Calculated properties

## Zr5Co2Ga in I4/mcm, Li dopant on a Ga site, substitution level 1/4
PBEsol results
ΔE_sub: 2.20 eV

## Mg3La2Co2(100) surface in C2/m, 5.0 Å thin film
r²SCAN results
work function: 2.91 eV

## Hf2Zr2Nb3N7 in C2/m
r2SCAN+SOC results
DOS within ~0.4 eV of E_F: 0.349 states/eV per atom

## Ti4C3O in Cmmm, B substituting for C (site 2 of 2), 1 in 12
PET-OMat-S (machine-learned potential) results
ΔE_sub: 0.81 eV

## CaCu2Si(10-10) surface in R-3m, 4.7 Å thin film
PBEsol results
E_surf: 1.21 J m-2

## WRh3(100) surface in Pmmn, 4.3 Å thin film
r²SCAN results
E_surf: 2.55 J m-2

## CoAl2S4 in I41/amd
r2SCAN+rVV10 results
remark: not the ground state
max. atomic spin moment m_s: 2.419 μ_B

## 4H-ZnS, Pt dopant on a Zn site (site 1 of 2), substitution level 1/16
PBEsol results
computed widest DOS gap near the Fermi level E_F: 1.026 eV
computed E_gap (HOMO-LUMO): 0.000 eV
measured: undoped ZnS (4H, P63mc): band gap = 3.85 eV

## Be2La2O5 in C2/c
DSH results
computed widest DOS gap near the Fermi level E_F: 6.988 eV
computed E_gap (HOMO-LUMO): 6.988 eV

## ZnSnAsSb in Cc
PBEsol results
volume: 27.9 Å^3/atom

## ZrIr2Zn in Fm-3m
HISS results
DOS within ~0.4 eV of E_F: 0.072 states/eV per atom

## LaCo2Ga5(010) surface in Immm, 13.7 Å thin film
HSE06 results
computed VBM–CBM gap: 0.00 eV

## Y3PtIn5(10-10) surface in P-62m, 6.4 Å thin film
r2SCAN+SOC results
remark: doubtful
DOS within ~0.2 eV of E_F: 0.827 states/eV per atom

## YCo3Cu2 in P6/mmm, Al dopant on a Co site, substitution level 1/18
r²SCAN results
lattice constant a: 4.864 Å
c: 4.142 Å
mean distance between the dopant and its 8 nearest neighbours: 2.497 Å
per-atom volume change ΔV/V_0: 0.723 %

## ordered In0.25Ga0.75Se0.75S0.25 in R3m, Cd dopant on a Ga site (next to 1 Ga and 3 S), substitution level 1/12
r2SCAN+D3(BJ) results
lattice constant a: 3.811 Å
c: 47.78 Å
mean distance between the dopant and its 4 nearest neighbours: 2.536 Å
per-atom volume change ΔV/V_0: 0.334 %

## HfTaNb2S8 in C2/m, 2D sheet, 2 ML
rVV10 results
DOS within ~0.2 eV of E_F: 0.395 states/eV per atom